Computed values

hybrid DFT (HSE06) predicts that TiCl<sub>2</sub> (space group P-3m1) has a largest atomic moment of 1.53 μB, a magnetisation of 0.00 T and a lead of parallel spins over the best other order of -38 meV per magnetic atom. PBE+U predicts that MnNi<sub>2</sub>F<sub>6</sub> (space group P4<sub>2</sub>/mnm) has a largest atomic moment of 4.27 μB, a magnetisation of 0.00 T and a lead of parallel spins over the best other order of -19 meV per magnetic atom.